Simulation summary

Ru₂SrSiP in I4mm / PBEsol+DMFT / maximum PM-phase persistent d-shell moment 0.058 Bohr magnetons / largest equal-time local magnetic moment of any d shell 1.407 Bohr magnetons / quasiparticle mass renormalization 1.092
PdNiReSe₆ in P312, on the lattice of MnNiPdSe6 / PBEsol+DMFT / maximum PM-phase persistent d-shell moment 0.130 Bohr magnetons / largest equal-time local magnetic moment of any d shell 1.086 Bohr magnetons / quasiparticle mass renormalization 1.061